[r²SCAN] GaAs, rhodium interstitial defect, charge -1 (remark: such values missed their lab check; one k-point can split like atoms by about 0.3 eV): initial-state As 3d binding-energy shift from the perfect crystal (mean over 3 atoms 2.5 Å from the defect's centre) = -0.41 eV, initial-state As 3d binding-energy shift from the perfect crystal (one atom 3.1 Å from the defect's centre) = -0.20 eV, initial-state As 3d binding-energy shift from the perfect crystal (mean over 3 atoms 4.1 Å from the defect's centre) = -0.25 eV, initial-state As 3d binding-energy shift from the perfect crystal (one atom 4.6 Å from the defect's centre) = -0.20 eV
[r²SCAN] CuAu-I ordered InGaAs2 in P-4m2, Be on Ga's site next to Te on As's site, In and Ga in alternate (001) planes (the real alloy is mostly random), charge 0 (remark: such values missed their lab check; one k-point can split like atoms by about 0.3 eV): initial-state As 3d binding-energy shift from the perfect crystal (mean over 2 atoms 2.9 Å from the defect's centre) = -0.23 eV, initial-state As 3d binding-energy shift from the perfect crystal (one atom 3.0 Å from the defect's centre) = -0.24 eV, initial-state As 3d binding-energy shift from the perfect crystal (mean over 2 atoms 4.3 Å from the defect's centre) = 0.05 eV, initial-state As 3d binding-energy shift from the perfect crystal (one atom 5.6 Å from the defect's centre) = 0.09 eV